First-principles data

* HfBr4 on a β-Si3N4(0001) substrate with NH2 and NH areal densities of 6.0 and 6.0 nm⁻², respectively, molecular adsorption, coverage 0.67 nm⁻²: ωB97M-V//r²SCAN+rVV10 (remark: not checked against measurements) adsorbate binding energy Eb (more negative = stronger binding) -1.37 eV
* Ru(0001) (clean surface), reaction Ru(chd)(CO)3 → C9H7O3Ru* + H* (by C-H scission; Ru(chd)(CO)3 = tricarbonyl(1,3-cyclohexadiene)ruthenium) at a full inhibitor layer of acetylacetone (enol) (bound by Hacac → C5H7O2* + ½ H2; 2.5 per nm²), less one molecule per cell,, in-plane cell area 1.57 nm²: r²SCAN+rVV10 (remark: not checked against measurements) apparent barrier (transition state vs. separated reactants) -1.86 eV, energy barrier with respect to the adsorbed state 1.34 eV, inhibitor-induced shift in transition-state energy (inhibited minus uninhibited surface, each at its best site) 1.12 eV, reaction energy with the products still adsorbed, referenced to the separated reactants -2.62 eV
* Cu_n cluster (n = 4) adsorbed on a 1T-phase SnS2 monolayer, unreacted adsorbed state: r²SCAN+rVV10 (remark: this method missed its lab check; rests on an intact structure that is metastable against reacting with the surface; the flat form isn't level) energy of the heaped or upright form less the flat-lying form 0.16 eV
* electron-attachment-induced fragmentation of vapor-phase MnO(OH)2 into Mn(OH)2⁻ and neutral O: r²SCAN-D4//ωB97X-D3(BJ) (remark: not checked against measurements) 0 K thermochemical threshold energy 3.27 eV